At the LDA level, HfS$_3$Se$_3$Sn$_2$ (Cm, monoclinic) shows a theoretical lowest direct band-gap energy E$_{dir}$ of 0.611 eV.